[Quantum ESPRESSO (PBE, equivalent core)] +1.5% strained H–Si(O)–S–Si–Cl surface dimer: 2p core-level shift (CLS) of the right-hand silicon atom = 1.23 eV
[VASP (PBE, half hole)] F–Si(O)–CH2–Si–Cl dimers at +2% strain: 2p core-level shift (CLS) of the right-hand silicon atom = 1.02 eV
[VASP (PBE, half hole)] HS–Si–Si–CH3 dimers at +1.5% strain: 2p core-level shift (CLS) of the right-hand silicon atom = 0.21 eV
[VASP (PBE, initial state)] −1.5%-strained H3C–Si(O)(O)–O–Si–SH dimer surface: 2p core-level shift (CLS) of the right-hand silicon atom = 0.82 eV
[Quantum ESPRESSO (PBE, equivalent core)] HO–Si(μ-CH2)Si–F dimer unit: 2p core-level shift (CLS) of the right-hand silicon atom = 1.39 eV
[Quantum ESPRESSO (PBE, equivalent core)] HS–Si–O–Si–H dimers: 2p core-level shift (CLS) of the right-hand silicon atom = 1.06 eV
[VASP (PBE, initial state)] Br–Si(O)–O–Si–H dimers at +1% strain: 2p core-level shift (CLS) of the right-hand silicon atom = 0.38 eV
[r²SCAN ΔSCF with a full core hole] NC–Si–Si(NH)–CH3 surface dimer under −0.8% strain: 2p core-level shift (CLS) of the right-hand silicon atom = 0.52 eV
[Quantum ESPRESSO (PBE, equivalent core)] Si dimer terminated by F on the left atom and CN on the right at a strain of +1%: 2p core-level shift (CLS) of the right-hand silicon atom = 0.48 eV
[VASP (PBE, half hole)] NC–Si(O)–NH–Si–CH3 surface dimer (strain ε = +1%): 2p core-level shift (CLS) of the right-hand silicon atom = 0.73 eV
[VASP (PBE, initial state)] NC–Si(O)–NH–Si–CCH dimers at +1% strain: 2p core-level shift (CLS) of the right-hand silicon atom = 0.30 eV
[Quantum ESPRESSO (PBE, equivalent core)] +0.5% strained F-Si(O)(O)-S-Si-OH dimer: 2p core-level shift (CLS) of the right-hand silicon atom = 1.41 eV
[Quantum ESPRESSO (PBE, equivalent core)] +1%-strained HO–Si(O)(O)–O–Si–OH dimer surface: 2p core-level shift (CLS) of the right-hand silicon atom = 1.95 eV
[Quantum ESPRESSO (PBE, equivalent core)] Si(O)(O)–O–Si dimer terminated by H3CO on the left and F on the right: 2p core-level shift (CLS) of the right-hand silicon atom = 2.18 eV
[VASP (PBE, half hole)] surface of H2N–Si–Si–CN dimers strained by +1.5%: 2p core-level shift (CLS) of the right-hand silicon atom = 0.60 eV
[Quantum ESPRESSO (PBE, equivalent core)] H-Si-CH2-Si-CH3 dimer configuration subjected to a strain of +0.5%: 2p core-level shift (CLS) of the right-hand silicon atom = 0.70 eV
[VASP (PBE, half hole)] H2N–Si(μ-CH2)Si–H dimer unit: 2p core-level shift (CLS) of the right-hand silicon atom = 0.58 eV
[VASP (PBE, initial state)] H2N–Si(μ-NH)Si–Br dimer unit: 2p core-level shift (CLS) of the right-hand silicon atom = 0.94 eV
[VASP (PBE, half hole)] surface of H3C–Si–Si–CH3 dimers strained by −0.5%: 2p core-level shift (CLS) of the right-hand silicon atom = 0.37 eV
[VASP (PBE, half hole)] Si(O)–Si dimer terminated by NC (left) and H (right) at a strain of +1%: 2p core-level shift (CLS) of the right-hand silicon atom = -0.09 eV
[r²SCAN ΔSCF with a full core hole] Br–Si–NH–Si–Cl dimer under +1.5% strain: 2p core-level shift (CLS) of the right-hand silicon atom = 1.25 eV
[VASP (PBE, initial state)] F–Si(CH2)–O–Si–H dimers at +2% strain: 2p core-level shift (CLS) of the right-hand silicon atom = 0.42 eV
[VASP (PBE, half hole)] +1.5%-strained, O-bridged dimer structure H2N–Si–O–Si–NH2: 2p core-level shift (CLS) of the right-hand silicon atom = 1.60 eV
[VASP (PBE, initial state)] CH2-bridged Si(O)–Si surface dimer with H bonded to Si(O) and F bonded to Si: 2p core-level shift (CLS) of the right-hand silicon atom = 0.65 eV